compound; system; method; result
first transition state in the aqueous cleavage of the Ga-O bond of Ga(OH)2(H2O)-OIn(OH)2(H2O) (a cluster model of an oxide of In, Ga, Zn or Sn, such as IGZO or ITO) by oxalic acid; "3 further explicit waters, etchant at 1 mol/L, a path on which the metal first binds the new group; at this point: Ga-O forms"; ωB97M-V/SMD//B3LYP-D4; WBI(Ga–O, forming) 0.19
first transition state in the aqueous cleavage of the Ga-O bond of Ga(OH)2(H2O)-OIn(OH)2(H2O) (a cluster model of an oxide of In, Ga, Zn or Sn, such as IGZO or ITO) by HF with H3O⁺; "3 further explicit waters, etchant at 1 mol/L, its parts already together, a path on which the metal first binds the new group; at this point: Ga-F forms"; ωB97M-V/SMD//B3LYP-D4; "Ga-O Wiberg bond order (bond to the leaving group) 0.48; WBI(Ga–F, forming) 0.17"